Q: What does r2SCAN give for Rh13Ru3 [Amm2]?
A: The bulk modulus is 293 GPa.

Task: estimate the r2SCAN result for CuLuSrS3 [Cmcm].
Answer: bulk modulus 63 GPa

Q: What does r2SCAN give for Y2NS [R-3m]?
A: The bulk modulus is 126 GPa.

Q: What does r²SCAN+rVV10 give for Ag2HgGeSeS3 [Pc]?
A: The bulk modulus is 46 GPa.

Task: estimate the PBEsol result for Ir2NiLa3 [Pnma].
Answer: bulk modulus 77 GPa

Task: estimate the r2SCAN result for GaSc2Te [C2/m].
Answer: bulk modulus 63 GPa

Q: What does r2SCAN give for Cu6Zn3Al [P21/m]?
A: The bulk modulus is 140 GPa.

Q: What does r²SCAN+U give for V12Sr16O39 [P1]?
A: The bulk modulus is 147 GPa.